{"compound": "tetragonal ordered Mg0.5Zn0.5O", "space_group": "P4/mmm", "method": "PBE", "remark": "without LO-TO splitting", "top zone-centre optical mode [cm⁻¹]": 482}